DFT results

Compound; Space group; Case; Method; Calculated band gap [eV]
Sr3RuO5; C2/c; -; HSE06 hybrid DFT; 1.9
Ag2As4SiZn3; P-1, no. 2; -; r²SCAN+rVV10; 0.0
MoBO3; R-3c; -; HSE06 hybrid DFT; 3.1
CoO6SnY2; P2_1/c, no. 14; -; HSE06+D3; 4.4
K2Mo2O7; C2/c, no. 15; start: r²SCAN; GW (G0W0 from r²SCAN); 7.2
ordered Cs0.5Li0.5MnP; P4/nmm, no. 129; -; r²SCAN+rVV10; 0.8
KMo3Si2O9; Ama2; -; r2SCAN meta-GGA; 1.2
Ba4CaGd3Y4O15; Pm; -; HSE06 hybrid DFT; 1.4
HfO12SnW2Zn2; Pnc2, no. 30; -; r²SCANh; 4.6
Au2O5Pt; P2_1/c, no. 14; -; r2SCAN meta-GGA; 0.9
BiO7Sr4; P2_1, no. 4; -; HSE06 hybrid DFT; 2.4
NiO5Sn2; Cc, no. 9; -; r²SCAN+U+rVV10; 2.0